Simulation summary

We ran DFT (r2SCAN) on MnCu₂Ba₂O₂Se₂ [I4/mmm, tetragonal] and found that its density of states N(E) averaged over approximately E_F ± 0.2 eV is 0.080 states/eV per atom, its DOS spin polarization near E_F is -27.08 % and its largest local magnetic moment (spin contribution) is 4.420 Bohr magnetons.

We ran AM05 on Al₂CoNi₂FeMn₂ [P4̄m2, tetragonal] (on the lattice of Mn2FeIr2CoAl2) and found that its density of states N(E) averaged over approximately E_F ± 0.2 eV is 0.539 states/eV per atom, its DOS spin polarization near E_F is 66.21 % and its largest local magnetic moment (spin contribution) is 3.043 Bohr magnetons.

When SrIr3Ga2 [P6/mmm] (+3.38% shear strain between [1-100] and [11-20]) is calculated with DFT (r2SCAN) (remark: doubtful), the density of states N(E) averaged over approximately E_F ± 0.2 eV is 0.476 states/eV per atom.

We ran DFT (r2SCAN) on PdAg₂Ba [Cmcm, orthorhombic] and found that its density of states N(E) averaged over approximately E_F ± 0.2 eV is 0.355 states/eV per atom.

When BaPbNCl [Pmm2] (at 4.5 GPa) is calculated with DFT (r2SCAN), the density of states N(E) averaged over approximately E_F ± 0.2 eV is 0.216 states/eV per atom and the ⟨v_F⟩ is 4.309 10⁵ m/s.

We ran MGGAC on InCuRhZr [F4̄3m, cubic] and found that its density of states N(E) averaged over approximately E_F ± 0.2 eV is 0.710 states/eV per atom and its ⟨v_F⟩ is 3.614 10⁵ m/s.

When Ga₄Zn₃Sr₂Si [P4̄m2, tetragonal] (-0.8% biaxial strain in the (001) plane) is calculated with DFT (r2SCAN) (remark: doubtful), the density of states N(E) averaged over approximately E_F ± 0.2 eV is 0.310 states/eV per atom and the strain energy per atom is 1.132 meV atom⁻¹.

We ran DFT (r2SCAN) on Cu₂YLaSi₂ [P3̄m1, trigonal] and found that its density of states N(E) averaged over approximately E_F ± 0.2 eV is 0.317 states/eV per atom.

We ran DFT (r2SCAN) on 1T-vanadium disulfide [P3̄m1, trigonal] (at 6 GPa) and found that its density of states N(E) averaged over approximately E_F ± 0.2 eV is 0.665 states/eV per atom and its ⟨v_F⟩ is 3.502 10⁵ m/s.

We ran DFT (LDA) on Co₅Mo [Cmmm, orthorhombic] and found that its density of states N(E) averaged over approximately E_F ± 0.2 eV is 1.403 states/eV per atom, its DOS spin polarization near E_F is -20.97 % and its largest local magnetic moment (spin contribution) is 1.135 Bohr magnetons.

We ran PBEsol+SOC on CoMoWTi [Imm2, orthorhombic] and found that its density of states N(E) averaged over approximately E_F ± 0.2 eV is 0.975 states/eV per atom, its largest local magnetic moment (spin contribution) is 1.100 Bohr magnetons and its largest magnitude of the atomic orbital moment μ_L is 0.053 Bohr magnetons.

When Fe3CoSi4 [R3] is calculated with OFR2, the density of states N(E) averaged over approximately E_F ± 0.2 eV is 0.718 states/eV per atom, the DOS spin polarization near E_F is -17.64 % and the largest local magnetic moment (spin contribution) is 0.817 Bohr magnetons.

We ran AM05 on NiCo₃ [R3̄m, rhombohedral] and found that its density of states N(E) averaged over approximately E_F ± 0.2 eV is 1.103 states/eV per atom, its ⟨v_F⟩ is 3.020 10⁵ m/s, its DOS spin polarization near E_F is -71.10 % and its largest local magnetic moment (spin contribution) is 1.595 Bohr magnetons.

When MgMoTiC [P6₃mc, hexagonal] (on the lattice of TiMoInC) is calculated with DFT (LDA), the density of states N(E) averaged over approximately E_F ± 0.2 eV is 0.757 states/eV per atom.

When TiFe4In [F-43m] (+0.8% biaxial strain in the (111) plane) is calculated with DFT (r2SCAN) (remark: doubtful), the density of states N(E) averaged over approximately E_F ± 0.2 eV is 0.856 states/eV per atom, the DOS spin polarization near E_F is -37.92 %, the largest local magnetic moment (spin contribution) is 2.529 Bohr magnetons, the μ_orb of the most magnetic element is 0.043 Bohr magnetons, the strain energy per atom is 1.715 meV atom⁻¹ and the mean in-plane normal stress in the tension-positive convention is 2.142 GPa.

When NiIr₂ [P3̄m1, trigonal] (+1.5% biaxial strain in the (11-20) plane) is calculated with DFT-PBEsol, the density of states N(E) averaged over approximately E_F ± 0.2 eV is 1.369 states/eV per atom, the ⟨v_F⟩ is 3.732 10⁵ m/s, the strain energy per atom is 11.66 meV atom⁻¹ and the mean in-plane normal stress in the tension-positive convention is 9.361 GPa.

When CuNi [P3m1, trigonal] (at 2 GPa) is calculated with rSCAN, the density of states N(E) averaged over approximately E_F ± 0.2 eV is 0.954 states/eV per atom, the ⟨v_F⟩ is 3.078 10⁵ m/s, the DOS spin polarization near E_F is -66.68 % and the largest local magnetic moment (spin contribution) is 0.652 Bohr magnetons.

When Al₃Rh₂Mo [P4/mmm, tetragonal] is calculated with DFT-PBEsol, the density of states N(E) averaged over approximately E_F ± 0.2 eV is 0.659 states/eV per atom, the DOS spin polarization near E_F is 8.40 % and the largest local magnetic moment (spin contribution) is 0.276 Bohr magnetons.

We ran optPBE-vdW on CuIrBr6 [C2/m] and found that its density of states N(E) averaged over approximately E_F ± 0.2 eV is 0.825 states/eV per atom, its DOS spin polarization near E_F is 7.25 % and its largest local magnetic moment (spin contribution) is 0.246 Bohr magnetons.

When Cr3Ge [Fm-3m] (+1% biaxial strain in the (111) plane) is calculated with DFT-PBEsol, the density of states N(E) averaged over approximately E_F ± 0.2 eV is 0.876 states/eV per atom, the ⟨v_F⟩ is 2.182 10⁵ m/s, the DOS spin polarization near E_F is -48.12 %, the largest local magnetic moment (spin contribution) is 1.432 Bohr magnetons, the magnetocrystalline anisotropy per atom (positive favours an easy axis over an easy plane) is 0.001 meV atom⁻¹ and the MCA energy density (+ easy axis, − easy plane) is 0.017 MJ/m³.

We ran DFT-PBEsol on La₃C₂ [R3̄m, rhombohedral] (at 5 GPa) and found that its density of states N(E) averaged over approximately E_F ± 0.2 eV is 0.644 states/eV per atom.

When Sb₂CuCS₂ [P3m1, trigonal] is calculated with DFT-PBEsol, the density of states N(E) averaged over approximately E_F ± 0.2 eV is 0.415 states/eV per atom.

We ran r²SCAN+rVV10 on LaMn2 [Fd-3m] (remark: not the ground state) and found that its density of states N(E) averaged over approximately E_F ± 0.2 eV is 0.984 states/eV per atom, its DOS spin polarization near E_F is -54.38 % and its largest local magnetic moment (spin contribution) is 3.690 Bohr magnetons.

We ran DFT (r2SCAN) on RhFe₄Cr [F4̄3m, cubic] (+1.5% biaxial strain in the (001) plane) and found that its density of states N(E) averaged over approximately E_F ± 0.2 eV is 0.954 states/eV per atom, its DOS spin polarization near E_F is 65.90 % and its largest local magnetic moment (spin contribution) is 3.223 Bohr magnetons.

When CuV [P4/mmm, tetragonal] is calculated with DFT (LDA), the density of states N(E) averaged over approximately E_F ± 0.2 eV is 1.029 states/eV per atom and the ⟨v_F⟩ is 4.234 10⁵ m/s.

When MnCoGe [P-62m] is calculated with DFT (r2SCAN) (remark: doubtful: it relaxed to a cell whose proportions differ from the given one's by over 8%), the density of states N(E) averaged over approximately E_F ± 0.2 eV is 0.260 states/eV per atom, the DOS spin polarization near E_F is 38.75 %, the polycrystalline shear modulus in the Voigt-Reuss-Hill approximation is 57.58 GPa, the E_Hill is 151.9 GPa, the elastic stiffness coefficient c11 is 228.2 GPa and the elastic stiffness coefficient c12 is 92.73 GPa.

When TiP-type HfAs is calculated with DFT (r2SCAN), the density of states N(E) averaged over approximately E_F ± 0.2 eV is 0.282 states/eV per atom.

When Al₄CuCo₂Rh [R3̄m, rhombohedral] is calculated with DFT (r2SCAN), the density of states N(E) averaged over approximately E_F ± 0.2 eV is 0.601 states/eV per atom.

When La3RuSn [Pm-3m] is calculated with DFT-PBEsol, the density of states N(E) averaged over approximately E_F ± 0.2 eV is 0.579 states/eV per atom, the polycrystalline shear modulus in the Voigt-Reuss-Hill approximation is 28.23 GPa, the E_Hill is 73.11 GPa, the elastic stiffness coefficient c11 is 105.5 GPa, the elastic stiffness coefficient c12 is 36.32 GPa and the elastic stiffness coefficient c44 is 24.64 GPa.

When ZrRhAu [I4mm] is calculated with vdW-DF-cx, the density of states N(E) averaged over approximately E_F ± 0.2 eV is 0.642 states/eV per atom and the ⟨v_F⟩ is 2.961 10⁵ m/s.

When Cu₃Mn₂ [I4/mmm, tetragonal] is calculated with DFT (r2SCAN) (remark: not the ground state), the density of states N(E) averaged over approximately E_F ± 0.2 eV is 0.381 states/eV per atom, the DOS spin polarization near E_F is -19.53 % and the largest local magnetic moment (spin contribution) is 3.949 Bohr magnetons.

When Ga₃AgBa [I4mm, tetragonal] is calculated with DFT-PBEsol, the density of states N(E) averaged over approximately E_F ± 0.2 eV is 0.417 states/eV per atom.